DFT results

DD-PBE0 on HSE06 geometries gives iridium replacing indium in bixbyite In2O3 (charge +3, spin 3/2, on the In site with 6 O at a mean 2.18 Å, about S6 symmetry, nucleus: In with 6 O at 2.12 to 2.29 Å, 6.11 Å from the atom with the most spin, mean of 6 alike) (remark: the isotropic part lacks core polarization) an indium-115 isotropic HFC constant of -2.84 MHz and a b(¹¹⁵In) (A∥ = a + 2b) of 0.15 MHz.